Crystal & System & Functional & Remark & Result \\
\hline
Ge(111):H (1 H per top Ge) & etch step (*Ge)SiH2(OH) + HF(g) → *GeH + SiH2F(OH)(g) (HF breaking the last Si-Ge back bond), A$_{cell}$ = 1.25 nm² & transition-state theory on r²SCAN+rVV10 & this method missed its lab check on barriers & log₁₀ of the barrier-crossing rate (s⁻¹ per free site) from the gas phase at 25 °C and 1 Torr -14.4; log₁₀ of the barrier-crossing rate (s⁻¹ per free site) from the gas phase at 250 °C and 1 Torr -7.2; log₁₀ of the barrier-crossing rate (s⁻¹ per free site) from the gas phase at 600 °C and 1 Torr -3.3; log₁₀ of the surface reaction rate constant k (s⁻¹) from the adsorbed state at 25 °C -11.2; log₁₀ of the surface reaction rate constant k (s⁻¹) from the adsorbed state at 250 °C -1.3; log₁₀ of the surface reaction rate constant k (s⁻¹) from the adsorbed state at 600 °C 4.0 \\
(2×1) Si(100) with I on every dimer atom, one each & etch step (*Si)2(*SiI)SiI + Br(g) → (*Si)2SiIBr + *SiI• (Br• breaking the Si-Si dimer bond), 1.18 nm² slab cell & transition-state theory on r²SCAN+rVV10 & this method missed its lab check on barriers; includes the strain of a crowded layer; semilocal DFT tends to lower or remove radicals' barriers; without the halogen atom's spin-orbit coupling & log10 r (r in s⁻¹ per free site) from the gas phase at 1 Torr, 250 °C 0.1; log10 r (r in s⁻¹ per free site) from the gas phase at 1 Torr, 600 °C 1.5 \\